First-principles data

* α-cristobalite SiO$_{2}$(101) surface with 4.9 single silanol groups per nm², O atom (in C4H12NO3Si; bonded to 2 O) of the adsorbed product of the step O-SiMe2(NMe2)* + O3 → O-SiMe(NMe2)(CH2-OOOH)* (earlier: SiMe2(NMe2)2 binds at O-H and loses NMe2 as HNMe2), coverage 0.61 × 10¹⁴ cm⁻²: r2SCAN ΔSCF on r2SCAN+rVV10 geometries (remark: its lab check passed, but had no case like this; the product may have lower forms) O 1s BE shift from the substrate line (initial-state part only) 2.93 eV